When CaSc2Zn6 (P6/mmm) is calculated with DFT (r2SCAN), the ε_2^inter(3 eV) is 7.9 and the ε_2^inter(5 eV) is 8.2.